First-principles data

r²SCAN predicts that Sc substituting for Ti (site 1 of 3) in Ti5RhPd4 (P4/mmm) (1 in 20) has a lattice constant a of 2.862 Å, a lattice constant c of 18.73 Å, a mean distance from the doped site to its 12 nearest neighbours of 2.827 Å and a change in volume per atom of 0.765 %.

PBEsol predicts that a (110)-oriented orthorhombic yttrium molybdenum nitride YMoN3 surface (#26) (12.1 Å thick film) has a surface energy of 1.37 J/m².

rVV10 gives a 2D slab of monoclinic NbOBr2 (#5) (layer count 2) a cleavage energy of 0.31 J/m².

HSE12 predicts that a (110)-oriented orthorhombic BiCaO2I surface (#63) (5.2 Å thick film) has a calculated band gap of 4.52 eV.

In experiments on SnO2 (tetragonal, P42/mnm), the formation enthalpy is -581 kJ/mol (293 K). MACE-MPA-0 (machine-learned potential) gives hexagonal tin oxide SnO2 (#194) an energy of formation of -1.36 eV per atom.

r2SCAN+SOC gives a neutral vacant Y site (14-fold site) in tetragonal Y-Ru-Ga compound Y5Ru4Ga (#123) (vs. pure elements, 40 atoms/cell) (remark: doubtful: it includes the strain energy of another functional's geometry) a defect formation energy of 3.38 eV.

PBEsol predicts that Ga incorporated on the Hg sublattice (site 3 of 3) in monoclinic cadmium mercury zinc sulfide CdHg3ZnS5 (#8) (1/9 substitution) (remark: doubtful) has a substitution energy of -0.75 eV.

vdW-DF-cx gives a (001)-oriented tetragonal yttrium scandium nitride YSc2N3 surface (#129) (13.8 Å thick film) an electron affinity of 2.83 eV.

r2SCAN-L gives a (110)-oriented tetragonal Hf-Zn compound Hf5Zn surface (#123) (8.9 Å thick film) a work function of 4.03 eV.

HSE06 predicts that orthorhombic scandium phosphide Sc3P (#62) has a calculated band gap of 0.00 eV.

PBEsol gives a neutral Ga vacancy (site 3 of 6) in Ga6NP5 (P3m1) (48-atom cell) (remark: doubtful) a net spin moment of the cell of 0.249 μB and a largest spin moment on one atom of 0.057 μB.

PBEsol predicts that the (010) surface of TlTaSe3 (Pnma) (7.2 Å film) has an ionization potential of 5.59 eV.

HSE06 gives Mg substituting for Sc (8-fold site) in YSc4Ir5 (P4/mmm) (1 in 16) a calculated gap between filled and empty levels of 0.000 eV.

r2SCAN+rVV10 gives a (100)-oriented tetragonal lanthanum iron iridium silicide LaFeIrSi2 surface (#119) (12.2 Å thick film) (remark: doubtful) a work function of 3.92 eV.

TPSSh gives Sb incorporated on the Sn sublattice (site 4 of 5) in trigonal Sn5S4Se6 (#156) (1/15 substitution) (remark: doubtful: the step to a band edge, which was taken from another method's bands, may not hold here) a calculated gap between filled and empty levels of 0.000 eV.

r2SCAN+SOC predicts that the (010) surface of CdSiN2 (Pna21) (16.7 Å film) has an ionization potential of 5.72 eV.